Calculated properties

[PBEsol] AlCl6CsHg (P312): lowest optical phonon frequency at Γ (imaginary shown as negative) = 35.25 cm-1, average high-frequency dielectric constant = 2.947, direction-averaged n(0) = 1.717, ne − no = -0.169
[PBEsol] TiV3Mn4 (C2/m): D_calc = 7.453 g/cm³, ⟨dNN⟩ = 2.444 Å, a = 8.114 Å, unit cell dimension b = 5.720 Å, cell length c = 9.035 Å, conventional unit-cell parameter β = 116.7 degrees
[PBEsol] Ge4NbTi2Zr3 (Amm2), -0.8% biaxial strain in the (100) plane: computed E_gap = 0.00 eV
[EAM (force field)] NiPt (P2_13) (remark: doubtful: the cell is unstable against strain in DFT): longitudinal acoustic velocity (polycrystalline average) = 3.811 km s⁻¹, polycrystalline transverse sound velocity = 0.886 km s⁻¹, elastic-constant Debye temperature TD = 128.8 K